At the DD-RSH-CAM level, rhombohedral cesium lead trichloride [R-3c] shows a theoretical E_gap of 3.95 eV. According to HSE06, hexagonal europium disilicide [P6/mmm] (remark: not the ground state; doubtful: it relaxed to a cell whose proportions differ from the given one's by over 8%) has an average DOS within approximately ±0.2 eV of the Fermi level of 0.418 states/eV per atom, a spin polarisation near the Fermi level of -16.19 % and a largest atomic spin magnetic moment of 6.899 Bohr magnetons. According to MS2, hexagonal RbSrCO3F [P-6m2] has an E_f of -2.43 eV atom⁻¹. According to OFR2, tetragonal Sr2Fe2OSe2F2 [I4/mmm] has a cell volume per atom of 16.8 A^3/atom. According to Stillinger-Weber (force field), trigonal Cd4HgZnS6 (cadmium mercury zinc sulfide) [P3m1] (remark: without LO-TO splitting) has a maximum zone-center phonon frequency (no LO-TO splitting) of 441 1/cm. At the PET-OMAD-S+D3(BJ) (machine-learned potential) level, Mo3S3Se2Te [P3m1] shows a bulk modulus of 76 GPa. According to SevenNet-0 (machine-learned potential), cubic perovskite SrFeO3 [Pm-3m] (+3% biaxial strain in the (110) plane, other dimensions held) has a strain energy per atom of 17.42 meV per atom and a half-trace of the in-plane stress tensor (compression negative) of 7.458 GPa. According to r2SCAN, L21 TiCo2Al (under uniaxial strain of -1% in the [110] direction) has a lowest optical phonon frequency at Γ (imaginary shown as negative) of 236.1 1/cm.